Simulation summary

distorted cubic TaN(100), bare, reaction [C2H3O2]* + Ta(NMe2)5 → NMe2* + [C2H3O2]Ta(NMe2)4* (Ta(NMe2)5 = pentakis(dimethylamido)tantalum) at a full inhibitor layer of acetic acid (bound by AcOH → C2H3O2* + ½ H2; 5.2 per nm²), surface cell area 1.54 nm²; rev-vdW-DF2//r²SCAN+rVV10 (remark: not checked against measurements; a structure isn't fully relaxed; from a constrained structure, not a true saddle; its electronic state is in doubt; the ideal slab's distortion is peculiar to this cell); activation energy from the adsorbed state: 4.42 eV
amorphous WO3 with 4.1 OH per nm² (a model of tungsten's native oxide), carrying the product of Mo(PhEt)2 → Mo(PhEt)* + PhEt, reaction Mo(PhEt)* + H2 → MoH(PhEt·H)*, surface cell area 1.46 nm²; HSE06-D3(BJ)//r²SCAN+rVV10 (remark: not checked against measurements; a higher saddle may lie on the way; a lower path may exist; one patch of a glass that a learned potential made; the precursor's own reaction is doubtful); activation energy from the adsorbed state: 0.78 eV; ΔE_TS (vs. separated reactants): 0.65 eV
amorphous SiO2 with 4.1 OH per nm², carrying the product of O-H* + Mo(MeCp)(CO)2(NO) → O-Mo(CO)2(NO)* + MeCpH, reaction Mo(CO)2(NO)* + H2 → Mo(CO)(NO)(H2)* + CO, surface cell area 1.45 nm²; rev-vdW-DF2//r²SCAN+rVV10 (remark: not checked against measurements; one patch of a glass that a learned potential made; the saddle may be that of another motion; the slab has a lower form); activation energy from the adsorbed state: 1.67 eV; ΔE_TS (vs. separated reactants): 1.42 eV
bare TiN(100) surface, reaction Ru(EtCp)(NC4H4) → Ru(NC4H4)* + EtCp* (Ru(EtCp)(NC4H4) = (ethylcyclopentadienyl)(pyrrolyl)ruthenium), surface cell area 1.16 nm²; RPBE//r²SCAN+rVV10 (remark: r2SCAN+rVV10 missed its lab check on barriers; a lower, reacted state exists; crowded by its periodic images); activation energy from the adsorbed state: 2.17 eV
W(110) (clean surface), reaction C6H5S* + H2O → PhSH + OH* at a full inhibitor layer of benzenethiol (bound by PhSH → C6H5S* + ½ H2; 2.0 per nm²), surface cell area 1.48 nm²; rev-vdW-DF2//r²SCAN+rVV10 (remark: r2SCAN+rVV10 missed its lab check on layers' densities and losses); activation energy from the adsorbed state: 0.96 eV; ΔE_TS (vs. separated reactants): 0.69 eV; reaction energy with the products still adsorbed, referenced to the separated reactants: 0.49 eV; reaction energy to the fully separated products, referenced to the separated reactants: 3.30 eV; ΔE, separated reactants → separated products, annealed surface: 3.10 eV; desorption energy of the gaseous by-product: 2.81 eV
Si(100)-2×1 fully covered by H–Si–Si–NH2 dimers with the same orientation along the row, reaction Si-H* + MoOCl4 → Si-MoOCl3* + HCl, surface cell area 1.18 nm²; HSE06-D3(BJ)//r²SCAN+rVV10 (remark: r2SCAN+rVV10 missed its lab check on barriers; an electron probably moves on adsorption); activation energy from the adsorbed state: 1.07 eV
β-Si3N4(0001) surface terminated with 6.0 OH nm⁻² and 6.0 NH nm⁻², reaction N-H* + Ru(C6H6)(chd) → N-Ru(C6H6)(chd·H)* (Ru(C6H6)(chd) = (benzene)(1,3-cyclohexadiene)ruthenium), surface cell area 1.50 nm²; rev-vdW-DF2//r²SCAN+rVV10 (remark: r2SCAN+rVV10 missed its lab check on barriers; a higher saddle may lie on the way; a lower path may exist; a spin crossing wasn't calculated; other bonds change too; the saddle may be that of another motion; the slab has a lower form); activation energy from the adsorbed state: 3.46 eV; ΔE_TS (vs. separated reactants): 2.84 eV
Si0.5Ge0.5(100)(2×1) at 1 ML H coverage (one H on each dimer atom), reaction Ge-H* + Si3H8 → Ge-SiH3* + SiH3(SiH3), surface cell area 1.22 nm²; rev-vdW-DF2//r²SCAN+rVV10 (remark: r2SCAN+rVV10 missed its lab check on barriers; one random arrangement of the alloy); activation energy from the adsorbed state: 2.05 eV; ΔE_TS (vs. separated reactants): 1.60 eV
bare Ru(0001), reaction C4H7O2* + H2 → nPrCOOH + H* at a full inhibitor layer of butanoic acid (bound by nPrCOOH → C4H7O2* + ½ H2; 6.3 per nm²), 1.57 nm² cell; RPBE//r²SCAN+rVV10 (remark: r2SCAN+rVV10 missed its lab check on layers' densities and losses); activation energy from the adsorbed state: 0.90 eV; ΔE_TS (vs. separated reactants): 1.00 eV; reaction energy with the products still adsorbed, referenced to the separated reactants: 0.67 eV; reaction energy to the fully separated products, referenced to the separated reactants: -1.23 eV; ΔE, separated reactants → separated products, annealed surface: -1.48 eV; desorption energy of the gaseous by-product: -1.90 eV
m-HfO2(-111) with surface chlorine in both bridging (6.9 nm⁻²) and terminal (2.3 nm⁻²) positions, reaction Cl* + MoF6 → F* + MoF5Cl, surface cell area 1.31 nm²; rev-vdW-DF2//r²SCAN+rVV10 (remark: r2SCAN+rVV10 missed its lab check on barriers; includes the strain of a crowded layer; the saddle covers only part of the step); activation energy from the adsorbed state: 0.94 eV; ΔE_TS (vs. separated reactants): 0.69 eV
Cu(111) (clean surface), reaction C4H7O2* + H2 → nPrCOOH + H* at a full inhibitor layer of butanoic acid (bound by nPrCOOH → C4H7O2* + ½ H2; 6.1 per nm²), surface cell area 1.48 nm²; optB88-vdW//r²SCAN+rVV10 (remark: r2SCAN+rVV10 missed its lab check on layers' densities and losses); activation energy from the adsorbed state: 0.66 eV; ΔE_TS (vs. separated reactants): 0.67 eV; reaction energy with the products still adsorbed, referenced to the separated reactants: -0.03 eV; reaction energy to the fully separated products, referenced to the separated reactants: 0.50 eV; desorption energy of the gaseous by-product: 0.53 eV
native oxide of Co metal (wurtzite CoO(0001) model, 5.7 bridging OH groups per nm²), reaction RuCpEt(CO)2 → Ru(C5H5)(CO)2* + Et* (RuCpEt(CO)2 = dicarbonyl(cyclopentadienyl)(ethyl)ruthenium), surface cell area 1.40 nm²; rev-vdW-DF2//r²SCAN+rVV10 (remark: r2SCAN+rVV10 missed its lab check on barriers; a lower path may exist; the saddle may be that of another motion; this method nearly closes the oxide's gap); activation energy from the adsorbed state: 1.46 eV; ΔE_TS (vs. separated reactants): 0.93 eV
OH-passivated 4H-SiC(0001) (one Si–OH bond per topmost Si), reaction O-H* + Ru(PhEt)(Et-chd) → O-Ru(Et-chd)(PhEt·H)* (Ru(PhEt)(Et-chd) = (1-ethyl-1,4-cyclohexadiene)(ethylbenzene)ruthenium), surface cell area 0.98 nm²; r²SCAN+rVV10 (remark: this method missed its lab check on barriers; a lower path may exist; crowded by its periodic images; on the hexagonally stacked one of this polytype's two terraces); activation energy from the adsorbed state: 2.24 eV; ΔE_TS (vs. separated reactants): 1.34 eV
disordered RuO2 layer on Ru(0001), with 3.8 OH per nm² (a model of ruthenium's native oxide), reaction O-H* + MoO2Br2 → O-MoOBr2(OH)*, 1.57 nm² cell; rev-vdW-DF2//r²SCAN+rVV10 (remark: r2SCAN+rVV10 missed its lab check on barriers; a structure isn't fully relaxed; includes a change of the surface's moments; its electronic state is in doubt; one patch of a glass that a learned potential made; other bonds change too; the adsorbed molecule has a nearly broken bond); activation energy from the adsorbed state: 0.90 eV
AlN(0001), with NH2 on three in four of the top Al atoms and NH3 on the rest, carrying the product of N-H* + MoO2(acac)2 → N-MoO(OH)(acac)2*, reaction MoO(OH)(acac)2* + H2 → MoHO(OH)(acac)* + Hacac, surface cell area 1.00 nm²; r²SCAN+rVV10 (remark: not checked against measurements; an unconfirmed saddle; the adsorbed and transition states count from slightly different forms of the surface; the polar slab has an unscreened field; the precursor's own reaction is doubtful; the saddle covers only part of the step); activation energy from the adsorbed state: 1.00 eV
Rh(111) (clean surface), reaction Ru(EtCp)2 → Ru(EtCp)* + EtCp* (Ru(EtCp)2 = bis(ethylcyclopentadienyl)ruthenium), surface cell area 0.99 nm²; RPBE//r²SCAN+rVV10 (remark: r2SCAN+rVV10 missed its lab check on barriers; a higher saddle may lie on the way; crowded by its periodic images; its electronic state is in doubt; r2SCAN+rVV10's magnetism here may be an artefact; the adsorbed molecule has a nearly broken bond); activation energy from the adsorbed state: -0.01 eV